[r2SCAN] HfNbSi2As2 in P4mm: shear modulus = 95.7 GPa, Young's modulus = 236 GPa, Poisson ratio = 0.23, density = 7.82 g/cm³, hydrostatic bulk modulus = 146 GPa, universal anisotropy index = 0.28
[r2SCAN] VCrMnGe in F-43m: volume = 12.4 Å³/atom
[r2SCAN+rVV10] Ba2PdP2 (barium palladium phosphide) in C2/m: formation energy = -1.11 eV/atom
[r2SCAN] Sc6NiRu2 in Fmmm: field gradient Vzz (Ni) = 0.14 ×10²¹ V/m², field gradient's asymmetry (Ni) = 0.71, quadrupole coupling size (Ni) = 0.533 MHz, highest NQR line (Ni) = 0.288 MHz, field gradient Vzz (Ru) = 3.63 ×10²¹ V/m², field gradient's asymmetry (Ru) = 0.08
[r2SCAN+rVV10] Ag2CdSnSe2S2 in C2: bulk modulus = 55 GPa
[r2SCAN+rVV10] Cs4CuO2 (cesium copper oxide) in C2/m: volume = 41.7 Å³/atom
[r2SCAN+U+rVV10 shifted to the HSE06 gap] Mn2PtBr8 in C2/m: refractive index at long wavelengths = 2.34, electronic permittivity = 5.47, refractive index at 589 nm = 2.83, birefringence at long wavelengths = 0.298, birefringence at 589 nm = 0.616, onset of direct absorption at 1 per μm = 2.37 eV
[r2SCAN] Zr3PdCu2 in P4/mmm: volume = 17.7 Å³/atom